compound & symmetry & functional & ⟨ħω_p⟩ [eV] \\
\hline
Al1 Nb2 & P$\bar{3}$m1, no. 164 & r²SCAN, from the Fermi surface & 4.85 \\
P3 Se1 Zr2 & P4mm, no. 99 & r²SCAN+rVV10, from the Fermi surface & 4.77 \\
La2ZnSb4 & P-4m2 & r²SCAN+rVV10, from the Fermi surface & 4.43 \\
Ba3 Bi2 I1 Pt2 & R$\bar{3}$m, no. 166 & r²SCAN+rVV10, from the Fermi surface & 2.49 \\
Ag1 Bi2 K4 Pb1 & Pma2, no. 28 & r²SCAN+rVV10, from the Fermi surface & 2.01 \\
B1 Ir3 Ru1 & P3m1, no. 156 & PBEsol, from the Fermi surface & 6.95 \\
Fe1 Ir4 Rh1 & Cmmm, no. 65 & r²SCAN, from the Fermi surface & 4.36 \\
Ca5Zn3 & I4/mcm & r²SCAN+rVV10, from the Fermi surface & 3.11 \\
Ti3IrN & I4/mcm & PBE, from the Fermi surface & 3.42 \\
Be1 Ir2 Lu2 & Immm, no. 71 & PBEsol, from the Fermi surface & 4.14 \\
Ba3 Ge3 Sr2 & P1, no. 1 & r²SCAN, from the Fermi surface & 1.50 \\
B4 Ru1 W1 Y2 & P2$_1$/m, no. 11 & r²SCAN, from the Fermi surface & 1.86 \\